First-principles data

| Crystal | System | Theory | Result |
|---|---|---|---|
| SiO2 model cluster Si(OSiH3)F2-OSiH3 at the second intermediate of its silicon–oxygen bond cleavage by H2SO4 in aqueous medium | 3 further explicit waters, etchant at 1 mol/L, its parts already together, associative path; at this point: adduct | ωB97M-V/SMD//B3LYP-D4 | Wiberg bond index of the Si–O bond to the leaving group 0.39; q_IAO(central Si) 1.98 e; IAO atomic charge on the departing O atom -0.83 e |
| the second transition state in the aqueous cleavage of the Si-O bond of Si(CH3)3-OSiH3 (a cluster model of a low-k organosilicate) by HF2⁻ | 3 further explicit waters, etchant at 1 mol/L, associative path; at this point: Si-O breaks and H transfer | ωB97M-V/SMD//B3LYP-D4 | Wiberg bond index of the Si–O bond to the leaving group 0.23; q_IAO(central Si) 1.55 e; IAO atomic charge on the departing O atom -0.97 e |
| second intermediate in the aqueous cleavage of the Si-O bond of SiF3-OB(OH)2 (a cluster model of borosilicate glass) by water (helped by H3PO4) | 3 further explicit waters, etchant at 1 mol/L, associative path; at this point: adduct | ωB97M-V/SMD//B3LYP-D4 | Wiberg bond index of the Si–O bond to the leaving group 0.64; q_IAO(central Si) 2.02 e; IAO atomic charge on the departing O atom -0.87 e |
| first transition state in the aqueous cleavage of the Si-O bond of Si(OH)3-OSn(OH)3 (a cluster model of a silicate of Sn) by HF2⁻ | 3 further explicit waters, etchant at 1 mol/L, associative path; at this point: Si-F forms | ωB97M-V/SMD//B3LYP-D4 | Wiberg bond index of the Si–O bond to the leaving group 0.77; q_IAO(central Si) 1.88 e; IAO atomic charge on the departing O atom -1.05 e; Wiberg index for the partially formed Si-F bond 0.27 |
| the third intermediate in the aqueous cleavage of the Si-O bond of SiF3-OSiH3 (a cluster model of SiO2) by OH⁻ with N(CH3)4⁺ | 3 further explicit waters, etchant at 1 mol/L, its parts already together, associative path; at this point: adduct | ωB97M-V/SMD//B3LYP-D4 | Wiberg bond index of the Si–O bond to the leaving group 0.31; q_IAO(central Si) 1.93 e; IAO atomic charge on the departing O atom -0.84 e |
| first intermediate in the aqueous cleavage of the Si-O bond of Si(OH)3-OSi(OH)F2 (a cluster model of SiO2) by acid hydrolysis with H3O⁺ | 3 further explicit waters, etchant at 1 mol/L, associative path; at this point: adduct | ωB97M-V/SMD//B3LYP-D4 | Wiberg bond index of the Si–O bond to the leaving group 0.59; q_IAO(central Si) 1.91 e; IAO atomic charge on the departing O atom -1.03 e |
| third transition state in the aqueous cleavage of the Si-O bond of Si(OH)3-OH by water (helped by H3PO4) | 3 further explicit waters, etchant at 1 mol/L, associative path; at this point: Si-O breaks | ωB97M-V/SMD//B3LYP-D4 | Wiberg bond index of the Si–O bond to the leaving group 0.24; q_IAO(central Si) 1.90 e; IAO atomic charge on the departing O atom -0.73 e |
| third transition state in the aqueous cleavage of the Si-O bond of Si(OH)3-OSi(OH)F2 (a cluster model of SiO2) by HF with H3O⁺ | 3 further explicit waters, etchant at 1 mol/L, its parts already together, associative path; at this point: Si-O breaks and H transfer | ωB97M-V/SMD//B3LYP-D4 | Wiberg bond index of the Si–O bond to the leaving group 0.21; q_IAO(central Si) 1.98 e; IAO atomic charge on the departing O atom -0.90 e |
| the third intermediate in the aqueous cleavage of the Si-O bond of Si(OSiH3)2(NH2)-OSiH3 (a cluster model of silicon oxynitride) by HF with H3O⁺ | 3 further explicit waters, etchant at 1 mol/L, its parts already together, associative path; at this point: adduct | ωB97M-V/SMD//B3LYP-D4 | Wiberg bond index of the Si–O bond to the leaving group 0.39; q_IAO(central Si) 1.85 e; IAO atomic charge on the departing O atom -0.83 e; Si-F WBO (newly formed bond) 0.53 |
| third transition state in the aqueous cleavage of the Si-O bond of Si(OH)3-OH by HF2⁻ with NH4⁺ | 3 further explicit waters, etchant at 1 mol/L, its parts already together, associative path; at this point: Si-O breaks | ωB97M-V/SMD//B3LYP-D4 | Wiberg bond index of the Si–O bond to the leaving group 0.21; q_IAO(central Si) 1.94 e; IAO atomic charge on the departing O atom -0.74 e |
| third intermediate in the aqueous cleavage of the Si-O bond of SiF3-OB(OH)3⁻ (a cluster model of borosilicate glass) by water (helped by H3PO4) | 3 further explicit waters, etchant at 1 mol/L, associative path; at this point: adduct | ωB97M-V/SMD//B3LYP-D4 | Wiberg bond index of the Si–O bond to the leaving group 0.43; q_IAO(central Si) 2.02 e; IAO atomic charge on the departing O atom -0.72 e |
| second intermediate in the aqueous cleavage of the Si-O bond of Si(OH)2F-OSi(OH)3 (a cluster model of SiO2) by NH2OH (by its O) | 3 further explicit waters, etchant at 1 mol/L, associative path; at this point: adduct | ωB97M-V/SMD//B3LYP-D4 | Wiberg bond index of the Si–O bond to the leaving group 0.39; q_IAO(central Si) 1.92 e; IAO atomic charge on the departing O atom -0.87 e |
| the third transition state in the aqueous cleavage of the Si-O bond of Si(OSiH3)2(OH)-OH (a cluster model of SiO2) by H3PO4 | 3 further explicit waters, etchant at 1 mol/L, associative path; at this point: Si-O breaks | ωB97M-V/SMD//B3LYP-D4 | Wiberg bond index of the Si–O bond to the leaving group 0.19; q_IAO(central Si) 1.91 e; IAO atomic charge on the departing O atom -0.75 e |
| first intermediate in the aqueous cleavage of the Si-O bond of SiF3-OSiH3 (a cluster model of SiO2) by water (helped by ethylenediamine) | 3 further explicit waters, etchant at 1 mol/L, associative path; at this point: adduct | ωB97M-V/SMD//B3LYP-D4 | Wiberg bond index of the Si–O bond to the leaving group 0.69; q_IAO(central Si) 1.97 e; IAO atomic charge on the departing O atom -1.03 e |
| second transition state in the aqueous cleavage of the Si-O bond of SiF3-OSiH3 (a cluster model of SiO2) by water (helped by H2PO4⁻) | 3 further explicit waters, etchant at 1 mol/L, associative path; at this point: 2 H transfers | ωB97M-V/SMD//B3LYP-D4 | Wiberg bond index of the Si–O bond to the leaving group 0.69; q_IAO(central Si) 2.01 e; IAO atomic charge on the departing O atom -1.03 e |
| fifth transition state in the aqueous cleavage of the Si-O bond of SiF3-OGe(OH)3 (a cluster model of SiGe's oxide) by water (helped by H3PO4) | 3 further explicit waters, etchant at 1 mol/L, associative path; at this point: H transfer | ωB97M-V/SMD//B3LYP-D4 | Wiberg bond index of the Si–O bond to the leaving group 0.47; q_IAO(central Si) 2.03 e; IAO atomic charge on the departing O atom -0.85 e |